Calculations on Sc₃P₂Se (Immm) with DFT-PBEsol yield a formation energy from the elements of -1.67 eV atom⁻¹. Calculations on rock-salt ZrC (Fm3̄m) (-1% uniaxial strain along [111]) with DFT (r2SCAN) yield a density of electronic states g(E) within roughly 0.2 eV on either side of the Fermi level of 0.132 states/eV per atom, an E(ε) − E(0) of 1.651 meV per atom and a uniaxial stress (tension positive) of -4.047 GPa. Calculations on Ga₂In₅P₅As₂ (R3m) with SCAN+rVV10 (remark: doubtful: it includes the strain energy of another functional's geometry) yield a formation energy from the elements of -0.31 eV atom⁻¹. Calculations on GaAuSTe (Cc) with hybrid DFT (HSE06) yield a bulk modulus of 22 GPa. With DFT (r2SCAN), we obtain for Al2PSb (R3m) (at 1 GPa) an average volume per atom of 24.4 Å3/atom. Calculations on Sc₂O₃ (P6₃/mmc) (on the lattice of In2O3) with LDA (VWN) yield a computed band gap Eg of 2.82 eV. As measured, unstrained Sc2O3 (cubic, Ia-3) has a band gap of 6.0 eV. With DFT (r2SCAN), we obtain for RhZnSn (F-43m) a dimensionless electron–phonon coupling λel-ph of 0.584 and an average distance an electron travels between collisions at 300 K of 7.273 nm. Calculations on ScGaK₂O₄ (P2/m) with hybrid DFT (HSE06) yield a lowest optical phonon frequency at Γ (imaginary shown as negative) of 117.1 cm⁻¹. Calculations on ZnMgAsI (R3̄m) with r2SCAN+D3(BJ) yield an average electron effective mass of 0.32 m₀. With LDA+U, we obtain for VRb₃O₄ (I4̄2m) an average volume per atom of 21.0 Å3/atom. Calculations on Co₂LaAs₂ (Fmmm) with r2SCAN+rVV10 yield a density of electronic states g(E) within roughly 0.4 eV on either side of the Fermi level of 0.505 states/eV per atom, a spin polarization P close to the Fermi level of -2.70 % and a largest atomic spin magnetic moment of 1.028 μ_B. Calculations on ZnAgTi₄ (P4/mmm) with hybrid DFT (HSE06) yield a density of electronic states g(E) within roughly 0.2 eV on either side of the Fermi level of 0.429 states/eV per atom. Calculations on Zn₄ScCa (Pmmm) (-2% biaxial strain in the (001) plane) with r2SCAN+D3(BJ) yield a density of electronic states g(E) within roughly 0.2 eV on either side of the Fermi level of 0.478 states/eV per atom, an E(ε) − E(0) of 6.589 meV per atom and an avg. in-plane stress (+ = tension) of -2.984 GPa. With BLYP, we obtain for Zn₂PtCa (P4/mmm) a formation energy from the elements of -0.51 eV atom⁻¹. Calculations on ordered HgS₀.₂Se₀.₆Te₀.₂ (Imm2) with DFT-PBEsol (remark: metallic, and in good metals electrons carry most of the heat; the lattice part leaves out scattering by electrons, so may be too high) yield a lowest optical phonon frequency at Γ (imaginary shown as negative) of 14.14 cm⁻¹ and an isotopically pure lattice thermal conductivity κ_pure at 300 K, averaged over x, y and z of 0.525 W/(m·K). Calculations on PtZrSe₃Te (P3m1) with vdW-DF2 yield an average volume per atom of 28.4 Å3/atom.